First-principles data

Formula, Symmetry, System, Method, Remark, Result, expt.
In3GaTe2Se2, P3m1, -2% uniaxial strain along [1-100], r²SCAN+D3(BJ), -, mean electron mass 0.12 electron masses, -
Cd2SeTe, R3m, +2% biaxial strain in the (0001) plane, Stillinger-Weber (force field), -, volume 32 Å³ per atom, -
Sn2SeTe, R-3m, +6.75% shear strain between [1-100] and [0001], PET-OMat-S (machine-learned potential), -, energy relative to the unstrained cell 17.62 meV/atom; shear stress 2.833 GPa, -
In2GaN3, Imm2, -, GGA-PBEsol, doubtful: the gap is so narrow that the bands may be crossed or inverted, calculated band gap 0.0 eV, -
Tl2BrCl, P4/mmm, -, r²SCAN+rVV10, -, mean electron mass 0.25 electron masses, -
CdCl2, R-3m, +3% shear strain between [0001] and [1-100], DFT-LDA, without LO-TO splitting, top optical phonon 240 cm⁻¹, -
bcc Fe, -, -, GGA-PBE, -, elastic Debye temperature 485.4 K, "Debye temperature 453 K (calorimetric, fit to whole heat capacity curve)"
SrSnF4, R-3m, -, GGA-PBE, -, mean electron mass 0.62 electron masses, -
KSbCuO3, Imm2, -, SevenNet-0 (machine-learned potential), -, lowest optical phonon at the zone centre (negative if imaginary) -316.7 cm⁻¹, -
MgZn3O4, P3m1, "+2% uniaxial strain along [0001], other dimensions held", PET-MAD-S 1.6 (machine-learned potential), -, "energy relative to the unstrained cell 2.980 meV/atom; uniaxial stress, positive in tension 4.029 GPa", -
TiTa2W3, P2/m, -, optB88-vdW, -, volume 17 Å³ per atom, -
Ge2Ga2Te5, R3m, "+1.5% biaxial strain in the (0001) plane, other dimensions held", rev-vdW-DF2, doubtful: the result may have an error that comes from the set-up or the analysis, longest distance from Ge to its first shell of neighbours 3.141 Å, -